Task: estimate the r²SCAN+rVV10 result for (benzene)(1,3-cyclohexadiene)ruthenium adsorbed on methylated a-SiO2 (SiOCH model) with 2.8 Si-CH3 and 1.4 OH per nm² (1.45 nm² cell) (remark: one patch of a glass that a learned potential made; the slab may have a lower form).
Answer: shortest distance from the molecule's Ru to the surface's H 2.67 Å and net Bader charge of the adsorbed molecule 0.05 e